{"formula": "lanthanum diselenide", "sg": "C2/m", "case": "neutral Cu interstitial defect, 24-atom simulation cell, Se-rich chemical potentials", "xc": "PBEsol+D3(BJ)", "remark": "doubtful: it includes the strain energy of another functional's geometry", "defect formation energy [eV]": 1.7}
{"formula": "Y5Zr3N8", "sg": "R-3m", "case": "neutral Y monovacancy (site 1 of 3), 32-atom host supercell, chemical potentials taken from the elemental phases", "xc": "PET-OMat-S (machine-learned potential)", "defect formation energy [eV]": 4.9}
{"formula": "AuSn5Sb4", "sg": "I4/mmm", "case": "neutral Sn interstitial, 30-atom cell, from the pure elements", "xc": "r²SCAN", "remark": "doubtful: a reported test of magnetic order or of stability may not show what is said of it", "defect formation energy [eV]": 0.4}
{"formula": "Li3ClI2", "sg": "Imm2", "case": "neutral Ar interstitial defect, 30-atom host supercell, chemical potentials taken from the elemental phases", "xc": "r2SCAN+rVV10", "remark": "doubtful: it includes the strain energy of another functional's geometry", "defect formation energy [eV]": 0.9}